Computed values

crystal & symmetry & system & method & remark & reorganization energy in charge state 0, from the optimized geometry of charge state -1 [eV] & S (q = 0, from the q = -1 geometry) & effective phonon energy ħΩ in charge state 0, along the 0/-1 configuration coordinate [meV] & reorganization energy in charge state -1, from the optimized geometry of charge state 0 [eV] & S (q = -1, from the q = 0 geometry) & effective phonon energy ħΩ in charge state -1, along the 0/-1 configuration coordinate [meV] \\
\hline
hexagonal La2O3 & P-3m1 & Si on La's site, net spin 1 μB at charge 0 and 0 μB at charge -1, in a metastable form at charge 0 & HISS & one charge is never the lowest (negative U); such values missed their lab check & 1.47 & 41 & 32 & 1.42 & 38 & 33 \\
4H-SiC & - & Al replacing Si next to Ge replacing Si, hh configuration (hexagonal Si site + hexagonal Si site), total magnetic moment 1 μB for q = 0 and 0 μB for q = -1 & DD-r²SCAN & the pair isn't bound at some charges; such values missed their lab check & 0.15 & 2.0 & 51 & 0.21 & 2.5 & 65 \\